DFT results

hydrogenated amorphous silicon, with 10% H (modelled as H12Si108), reaction Si-Si + CH3OH → Si-OCH3 + H-Si of one molecule with one Si-Si bond, at one 2.43 Å bond picked for a low product, with the attacked Si bonded to 4 Si, and the leaving Si to 4 Si at angles of 62°, 91° and 119° to the bond, at the transition state
functional: r2SCAN+rVV10
remark: a learned potential made the glass; other bonds change too; a higher saddle may lie on the way
Bader charge on Si at the site of attack: -0.20 e
Bader effective charge of the departing Si atom: 0.03 e
Bader charge on the O atom of the molecule: -1.32 e
net Bader charge on the transferring H: 0.02 e

amorphous SiOC (9 at.% C, no H, modeled as Si42C10O64), reaction Si-C + CH3OH → Si-OCH3 + H-C of one molecule with one Si-C bond, at one 1.97 Å bond picked for a low product, with the attacked Si bonded to 3 O and 1 C, and the leaving C to 4 Si at angles of 100°, 110° and 111° to the bond, before the molecule comes
functional: r2SCAN+rVV10
remark: the glass is a bond-switching model
Bader charge on Si at the site of attack: 3.12 e
Bader effective charge of the departing C atom: -2.72 e

fluorosilicate glass (SiOF) with 7% F (modelled as Si36F8O68), reaction Si-O + H2S → Si-SH + H-O of one molecule with one Si-O bond, at one 1.61 Å bond picked as typical, with the attacked Si bonded to 4 O, and the leaving O to 2 Si at an angle of 168° to the bond, with the molecule beside it, before it reacts
functional: r2SCAN+rVV10
remark: the glass is a bond-switching model
Bader charge on Si at the site of attack: 3.28 e
Bader effective charge of the departing O atom: -1.64 e
Bader charge on the S atom of the molecule: 0.08 e
net Bader charge on the transferring H: -0.02 e

amorphous-phase La2Si2O7, reaction Si-O + HF → Si-F + H-O of one molecule with one Si-O bond, at one 1.61 Å bond picked as typical, with the attacked Si bonded to 4 O, and the leaving O to 1 Si and 3 La at angles of 94°, 96° and 145° to the bond, before the molecule comes
functional: r2SCAN+rVV10
remark: a learned potential made the glass
Bader charge on Si at the site of attack: 3.21 e
Bader effective charge of the departing O atom: -1.55 e